First-principles data

Q: What does LAK give for Mg2NbO3 [Immm] (on the lattice of Mg2VO3)?
A: The DOS within ~0.4 eV of EF is 0.328 states/eV per atom.

Q: What does r2SCAN+D3(BJ)-ATM give for tetragonal Lu2ZnIn [P4/mmm]?
A: The DOS within ~0.4 eV of EF is 0.532 states/eV per atom.

Q: What does HSE06 hybrid DFT give for SrAu2Zn2 [Fmmm]?
A: The DOS within ~0.4 eV of EF is 0.365 states/eV per atom.

Task: estimate the AM05 result for TaRu5 [Amm2].
Answer: DOS within ~0.4 eV of EF 0.984 states/eV per atom

Q: What does HSE06 hybrid DFT give for orthorhombic Sc9Hf2Zr [Immm] (under uniaxial strain of -2.25% in the [010] direction, other dimensions fixed)?
A: The DOS within ~0.4 eV of EF is 1.213 states/eV per atom, the strain energy is 3.164 meV atom⁻¹ and the axial stress under uniaxial loading (tensile positive) is -1.887 GPa.

Q: What does r2SCAN meta-GGA give for Ta2TiNi6Al3 [Immm]?
A: The DOS within ~0.4 eV of EF is 0.665 states/eV per atom, the highest Gamma-point phonon wavenumber of the calculated cell is 330.3 1/cm and the ΔH_mix relative to TiNi2Al (Fm-3m) and TaNi2Al (Fm-3m) is 0.332 meV atom⁻¹.

Q: What does DFT (PBEsol) give for Fe2Pt2Al [C2/m]?
A: The DOS within ~0.4 eV of EF is 0.770 states/eV per atom, the near-EF spin polarization is -43.30 % and the maximum local spin moment is 2.646 Bohr magnetons.

Q: What does SG4 give for Zr3NbPd4Ga4 [Cm]?
A: The DOS within ~0.4 eV of EF is 0.691 states/eV per atom.

Q: What does WC give for zinc-blende InBi?
A: The DOS within ~0.4 eV of EF is 0.128 states/eV per atom.

Task: estimate the LAK result for monoclinic La2AlPtGe2 [Pc].
Answer: DOS within ~0.4 eV of EF 0.525 states/eV per atom

Task: estimate the r2SCAN meta-GGA result for rhombohedral YCd [R-3m].
Answer: DOS within ~0.4 eV of EF 0.801 states/eV per atom

Q: What does HISS give for tetragonal Sc3Ti3Ru2Al4 [I4/mmm]?
A: The DOS within ~0.4 eV of EF is 0.453 states/eV per atom.

Q: What does DFT (PBEsol) give for oP10-CrB4?
A: The DOS within ~0.4 eV of EF is 0.116 states/eV per atom.

Task: estimate the rVV10 result for monoclinic MoGeO2 [C2/m] (remark: doubtful).
Answer: DOS within ~0.4 eV of EF 0.415 states/eV per atom

Q: What does SCAN+rVV10 give for ZrVN2 [P-6]?
A: The DOS within ~0.4 eV of EF is 0.435 states/eV per atom.

Task: estimate the HSE06 hybrid DFT result for tetragonal Mn8B3C [P422].
Answer: DOS within ~0.4 eV of EF 0.593 states/eV per atom

Task: estimate the BEEF-vdW result for orthorhombic Mo2Ru2CoIrSi6 [Fmm2] ([010], [001] shear strain component = +1.2%).
Answer: DOS within ~0.4 eV of EF 0.462 states/eV per atom, strain energy 0.144 meV atom⁻¹ and shear stress τ 0.253 GPa

Task: estimate the r2SCAN-L result for orthorhombic BaCaIrAgN [Imma].
Answer: DOS within ~0.4 eV of EF 0.388 states/eV per atom and ΔH_mix relative to Ba2IrAgN (P4/mmm) and Ca2IrAgN (P4/mmm) 62.85 meV atom⁻¹

Q: What does N12 give for orthorhombic V5Cr [Cmmm]?
A: The DOS within ~0.4 eV of EF is 1.432 states/eV per atom.

Q: What does DFT (PBEsol) give for TaAu2 [P21/m]?
A: The DOS within ~0.4 eV of EF is 0.593 states/eV per atom and the highest Gamma-point phonon wavenumber of the calculated cell is 164.7 1/cm.

Q: What does DFT (PBEsol) give for tetragonal Fe5NiGa2 [I4/mmm]?
A: The DOS within ~0.4 eV of EF is 0.760 states/eV per atom, the near-EF spin polarization is -29.37 %, the Hill-averaged shear modulus GH is 60.19 GPa, the Young's modulus E in the Hill approximation is 163.0 GPa, the highest Gamma-point phonon wavenumber of the calculated cell is 309.6 1/cm and the maximum local spin moment is 2.380 Bohr magnetons.

Q: What does r2SCAN meta-GGA give for VCuAl [P4/nmm]?
A: The DOS within ~0.4 eV of EF is 0.529 states/eV per atom.

Task: estimate the r2SCAN meta-GGA result for orthorhombic Zr2As2TeSe [Imm2].
Answer: DOS within ~0.4 eV of EF 0.201 states/eV per atom

Q: What does r2SCAN meta-GGA give for triclinic LiMg3Sc4Pt4 [P-1]?
A: The DOS within ~0.4 eV of EF is 0.571 states/eV per atom, the highest Gamma-point phonon wavenumber of the calculated cell is 472.4 1/cm and the ΔH_mix relative to MgScPt (Cmcm) and LiScPt (Cmcm) is 3.463 meV atom⁻¹.

Task: estimate the vdW-DF3-opt2 result for monoclinic ScZrN2 [C2/m].
Answer: DOS within ~0.4 eV of EF 0.229 states/eV per atom

Q: What does DFT-LDA give for tetragonal TaMo2WN2 [P4mm]?
A: The DOS within ~0.4 eV of EF is 0.347 states/eV per atom.

Task: estimate the rev-vdW-DF2 result for CoNiGaHg [Pmmm].
Answer: DOS within ~0.4 eV of EF 0.740 states/eV per atom

Task: estimate the WC result for Ga4N2AsSb [Pmm2].
Answer: DOS within ~0.4 eV of EF 0.188 states/eV per atom

Task: estimate the DFT (PBEsol) result for CdHgSb2As2 [Pm].
Answer: DOS within ~0.4 eV of EF 0.377 states/eV per atom, highest Gamma-point phonon wavenumber of the calculated cell 173.5 1/cm and ΔH_mix relative to HgSbAs (R3m) and CdSbAs (R3m) 3.383 meV atom⁻¹

Q: What does r2SCAN meta-GGA give for tetragonal ScMo5 [P4/mmm]?
A: The DOS within ~0.4 eV of EF is 0.777 states/eV per atom.

Q: What does DFT (PBEsol) give for La4Pt4SbP3 [Imm2]?
A: The DOS within ~0.4 eV of EF is 0.436 states/eV per atom.

Q: What does DFT-LDA give for cubic Fe3Se4 [Fd-3m] (under 5 GPa pressure) (remark: doubtful)?
A: The DOS within ~0.4 eV of EF is 1.119 states/eV per atom, the near-EF spin polarization is -25.43 % and the maximum local spin moment is 0.858 Bohr magnetons.
When Fe3Se4 (monoclinic, pseudo NiAs type, C2/m) at ambient pressure is measured, the ordered moment is 2.89 μB (powder, for Fe, 4.2 K, Fe(1) site, 2(c), neutron diffraction).